{"formula": "Al1 B1 Ca1 S4", "sg": "I-4, no. 82", "xc": "r²SCAN", "bulk modulus [GPa]": 50}
{"formula": "B3 Li1", "sg": "P4/mbm, no. 127", "xc": "r²SCAN", "bulk modulus [GPa]": 117}
{"formula": "Pb2Nd2O7 pyrochlore", "xc": "r²SCAN", "bulk modulus [GPa]": 153}
{"formula": "F1 La1 Se1", "sg": "P63/mmc, no. 194", "xc": "r²SCAN", "bulk modulus [GPa]": 85}
{"formula": "Bi2 In1 Na1 O6", "sg": "R3, no. 146", "xc": "r²SCAN", "bulk modulus [GPa]": 106}
{"formula": "trirutile-type Li2TiF6", "xc": "r²SCAN", "bulk modulus [GPa]": 57}
{"formula": "Li1 N4 Ti3", "sg": "Cmmm, no. 65", "xc": "r²SCAN", "bulk modulus [GPa]": 243}
{"formula": "B2 Gd1 Ni3", "sg": "P6/mmm, no. 191", "xc": "r²SCAN", "bulk modulus [GPa]": 195}
{"formula": "As3 Ir1 Si2", "sg": "P21/m, no. 11", "xc": "r²SCAN", "bulk modulus [GPa]": 114}
{"formula": "Ga1 Si2 Yb2", "sg": "P4/mbm, no. 127", "xc": "r²SCAN", "bulk modulus [GPa]": 70}
{"formula": "Heusler Co2MnSi", "sg": "Fm-3m, no. 225", "xc": "r²SCAN", "bulk modulus [GPa]": 238}
{"formula": "Al1 Cs2 Li1 Sb2", "sg": "Ibam, no. 72", "xc": "r2SCAN+rVV10", "bulk modulus [GPa]": 20}
{"formula": "Cd1 In1 Na2 Pd4", "sg": "P4/mmm, no. 123", "xc": "r²SCAN", "bulk modulus [GPa]": 92}
{"formula": "Cl3 Na1 Sn1", "sg": "R3c, no. 161", "xc": "r²SCAN", "bulk modulus [GPa]": 9}
{"formula": "Be1 Cr1 O4", "sg": "I-4, no. 82", "xc": "r²SCAN", "bulk modulus [GPa]": 12}
{"formula": "HfRh2Zn", "sg": "Fm-3m", "xc": "r²SCAN", "bulk modulus [GPa]": 201}
{"formula": "La1 Na3 S3", "sg": "I4132, no. 214", "xc": "r²SCAN", "bulk modulus [GPa]": 22}
{"formula": "Be2 I7 Li3", "sg": "C2, no. 5", "xc": "r2SCAN+rVV10", "bulk modulus [GPa]": 16}
{"formula": "NaAgF4", "sg": "I4/mcm", "xc": "r²SCAN", "bulk modulus [GPa]": 42}
{"formula": "I3 Y1", "sg": "Cmcm, no. 63", "xc": "r2SCAN+rVV10", "bulk modulus [GPa]": 20}
{"formula": "Br1 H3 I2 Sr3", "sg": "Cmme, no. 67", "xc": "r2SCAN+rVV10", "bulk modulus [GPa]": 22}
{"formula": "BaCa5I6F6", "sg": "Pmm2", "xc": "vdW-DF3-opt2", "bulk modulus [GPa]": 26}
{"formula": "C1 Mg1 N2 Ti2", "sg": "P63/mmc, no. 194", "xc": "r²SCAN", "bulk modulus [GPa]": 226}
{"formula": "Li3RhHg4", "sg": "Im-3m", "xc": "r²SCAN", "bulk modulus [GPa]": 72}